Simulation summary

tetragonal SrCa4Mg (P4/mmm)
functional: hybrid DFT (HSE06)
lowest zone-centre optic mode frequency (negative when imaginary): 59.48 cm^-1